Computed values

[RPBE] Ru3Si3VZr2 (Amm2): net magnetic moment = 0.2 μB/atom
[PBEsol] B2Fe2MnPd (Cmm2): net magnetic moment = 0.8 μB/atom
[TPSS] chromium monocarbide (CrC) (I4/mmm), on the lattice of CrN: net magnetic moment = 0.0 μB/atom
[PBEsol] Nb2ZrMoO8 (Pmm2), +1.5% uniaxial strain along [010] (remark: doubtful: the cells may be in different spin or electronic states, so their differences needn't come from the stated change): net magnetic moment = 0.1 μB/atom
[rSCAN] antiperovskite Cr3NPt, +3.6% biaxial strain in the (111) plane: net magnetic moment = 1.6 μB/atom
[LDA] Co3CrSe4Tl2 (P-4m2) (remark: doubtful): net magnetic moment = 0.4 μB/atom
[PBE] Fe5Ti3 (Im-3m): net magnetic moment = 0.5 μB/atom
[HSEsol] MoReS7SeV2, nanosheet: net magnetic moment = 0.1 μB/atom
[WC] Fe2Pt2Pd3 (I4/mmm): net magnetic moment = 1.0 μB/atom
[r2SCAN+rVV10] CoFe6Mn (I4/mmm): net magnetic moment = 2.6 μB/atom
[RPBE] Fe5Si3 (P63/mcm): net magnetic moment = 1.0 μB/atom; vs experiment: saturation moment per atom = 0.606 μB (D8_8 (Mn5Si3 type), 0 K)
[PBEsol] vanadium diselenide (VSe2), nanosheet, +0.5% uniaxial strain along a shortest lattice vector (remark: not the ground state; doubtful): net magnetic moment = 0.1 μB/atom